Compound & Space group & Case & Theory & Remark & ¹⁷⁷Hf isotropic hyperfine parameter a$_{iso}$ [MHz] & ¹⁷⁷Hf anisotropic hyperfine parameter b (A∥ = a + 2b) [MHz] \\
\hline
o-HfO$_2$ & No. 29 & complex of Si at the Hf position and Ta at the Hf position, charge -2, spin 1/2, about C1 symmetry, nucleus: Hf with 7 O at 2.05 to 2.30 Å, 3.47 Å from the atom with the most spin & HSE06 & hardly checked against measurements for such a metal; the electron may be partly the host's own; the isotropic part lacks core polarization & 11.6 & -0.27 \\
ordered Hf$_{0.5}$Zr$_{0.5}$O$_2$ & No. 7 & complex of C at the O position and F at the O position, polar orthorhombic phase, Hf and Zr in alternate (001) planes, charge -2, spin 1/2, on the O site with 1 Hf and 2 Zr at a mean 2.11 Å and the O site with 2 Hf and 2 Zr at a mean 2.19 Å, about C1 symmetry, nucleus: Hf with 7 O at 2.03 to 2.26 Å, 3.38 Å from the atom with the most spin & r²SCAN on HSE06 geometries & hardly checked against measurements for such a metal; the isotropic part lacks core polarization & 26.7 & -0.83 \\